First-principles data

CsYbAlSe3 (space group Cmcm, #63) was studied in r²SCAN+rVV10, where its formation energy per atom equals -1.63 eV/atom. K2Au(HF2)F4 (space group P-1, #2) was studied in r2SCAN, where its formation energy per atom equals -2.11 eV/atom. Within r2SCAN, Am(BF4)3 (space group P6_3/m, #176) is found to have a formation energy per atom of -3.30 eV/atom. Within r2SCAN, Ca2Fe5B4 (space group Fmmm, #69) is found to have a formation energy per atom of -0.14 eV/atom. Within r2SCAN, Sc7Pt2Se2 (space group Imm2, #44) is found to have a formation energy per atom of -1.24 eV/atom. Within r²SCAN+U+rVV10, Mo(SO4)2 (space group P-1, #2) is found to have a formation energy per atom of -1.49 eV/atom. Within r2SCAN, Y2Pt4ZnAl3 (space group P-4m2, #115) is found to have a formation energy per atom of -1.13 eV/atom. K4Zn3InF12 (space group Im-3m, #229) was studied in r2SCAN, where its formation energy per atom equals -2.73 eV/atom. BiN2F5 (space group Immm, #71) was studied in r²SCAN+rVV10, where its formation energy per atom equals -1.47 eV/atom. Within r2SCAN, W5P4 (space group I4/m, #87) is found to have a formation energy per atom of -0.36 eV/atom. Within r2SCAN, Y3Ni2Ga2 (space group Pbcm) is found to have a formation energy per atom of -0.59 eV/atom. Within r2SCAN, V4GaAl3 (space group C2/m, #12) is found to have a formation energy per atom of -0.31 eV/atom.